Co5 La1 (Cccm, orthorhombic), -3.6% [010] uniaxial strain by LDA (remark: doubtful) -> mean density of states in a window of roughly ±0.4 eV centred on E$_F$ 1.532 states/eV per atom, spin polarization near the Fermi level -46.13 %
Li16 N8 O1 Ta2 (R$\bar{3}$, rhombohedral), (0001) biaxial strain, ε = +1.5% by RPBE -> calculated direct gap E$_g$,dir 3.510 eV
Cl1 Cu4 I3 (Cm, monoclinic), [001]–[010] shear strain: +5.4% by HSE03 -> calculated direct gap E$_g$,dir 2.034 eV
Au1 Cl1, 2D sheet by PBE -> conduction-band effective mass 2.61 m₀
Cu3 Li1 O2 (R$\bar{3}$m, rhombohedral) by PBE+D3(BJ) (remark: doubtful: it includes the strain energy of another functional's geometry) -> E$_{form}$ -0.66 eV atom⁻¹
Pb4Mn4PAs3 (Pmm2), on the lattice of Na4Mn4PAs3 by r²SCAN -> mean density of states in a window of roughly ±0.4 eV centred on E$_F$ 0.517 states/eV per atom, maximum atom-resolved spin moment 3.365 Bohr magnetons
Mo1 Nb1 Si6 W1 (I4mm, tetragonal) by PET-OMat-S (machine-learned potential) -> E$_{form}$ -0.42 eV atom⁻¹
Ag2 Cu1 In1 (I$\bar{4}$m2, tetragonal) by PBEsol -> mass density 9.975 g/cm^3, ⟨d$_{NN}$⟩ 2.847 Å, lattice constant a 4.048 Å, lattice parameter c 8.009 Å, average of the 12 shortest interatomic distances from the In site 2.852 Å